Calculated properties

Ti2NAs (#194), neutral N vacancy defect, calculated in a cell of 32 atoms by DFT (r2SCAN) → average outward breathing displacement of the defect's nearest neighbours 0.075 Å, greatest distance moved by any host atom 0.075 Å